DFT results

Task: estimate the PET-MAD-S 1.6 (machine-learned potential) result for RuZr$_2$Ti (I4/mmm).
Answer: formation energy -0.36 eV per atom

Q: What does r²SCAN+rVV10 give for Mo$_2$TiWTe$_8$ (Pmm2)?
A: The formation energy is -0.32 eV per atom.

Q: What does TM give for Hg$_2$AuBSe$_4$ (I-4)?
A: The formation energy is 0.01 eV per atom.

Task: estimate the rev-vdW-DF2 result for H6S2IBr (R3m).
Answer: formation energy -0.26 eV per atom